Simulation summary

Q: What does DFT (LDA) give for CsO3Cl (Pmn21) (+4.5% biaxial strain in the (100) plane, other dimensions held)?
A: The energy relative to the unstrained cell is 12.71 meV/atom and the mean in-plane stress, positive in tension is 2.333 GPa.

Task: estimate the DFT-PBEsol result for A15 Nb3Al (Pm-3n) (remark: doubtful: the average over energy may be far from the value at the Fermi level itself, and can even change the other way).
Answer: density of states within about 0.2 eV of the Fermi level 1.595 states/eV per atom

Task: estimate the DFT-PBE result for δ-molybdenum mononitride (P63mc, hexagonal).
Answer: density of states within about 0.4 eV of the Fermi level 0.386 states/eV per atom

Task: estimate the DFT (r2SCAN) result for SnSi5 (P21/m, monoclinic) (+2% (001) biaxial strain, out-of-plane dimension fixed).
Answer: hole mass (harmonic mean over directions) 0.234 m_e, energy relative to the unstrained cell 11.25 meV/atom and mean in-plane stress, positive in tension 3.873 GPa